DFT results

Task: estimate the r2SCAN+U result for the (001) surface of Ca2FeSbO6 (space group P21/c) (ending in 2 O over FeSb, from the bulk band edges).
Answer: ionization energy 6.44 eV